Simulation summary

gas-phase reaction Cr(CO)5(py) → Cr(CO)4(py) + CO, py: pyridine
functional: r²SCAN-D4//PBE0-D3(BJ)
remark: this method missed its lab check
DH_298 (bond dissociation enthalpy): 167.3 kJ/mol

amorphous TiO2 with 4.1 OH per nm², inhibitor layer of pyridine (bound by pyridine + H* → C5H6N*), 1.46 nm² cell
functional: optB88-vdW//r²SCAN+rVV10
remark: r2SCAN+rVV10 missed its lab check on layers' densities and losses; one patch of a glass that a learned potential made
stepwise reaction energy per added molecule for a coverage increase from 0 to 0.7 molecules/nm²: -1.61 eV

4H-SiC (P63mc), Fe on Si's site, 4H polytype, charge +1, spin 3/2, on the hexagonal site of Si, about C3v symmetry, nucleus: Si with 4 C at 1.88 to 1.89 Å, 3.08 Å from the atom with the most spin, mean of 3 alike
functional: HSE06
remark: the ground state is unsure
∫(ρ↑ − ρ↓) dV over the atom's Voronoi cell: 0.016 electrons
s-projected spin magnetization within the atom's PAW sphere: 0.001 electrons
integrated p spin density inside the atomic PAW sphere: 0.003 electrons
N_d↑ − N_d↓ in the atom's PAW sphere: 0.004 electrons

isolated system of one neutral vanadium atom and one neutral thallium atom, lowest electronic state found, interaction energy divided by the bare nuclear Coulomb repulsion
functional: scalar-relativistic r²SCAN
remark: not checked against measurements
φ(r = 0.7 Å): 0.0199
φ(r = 0.8 Å): 0.0135
φ(r = 0.9 Å): 0.00943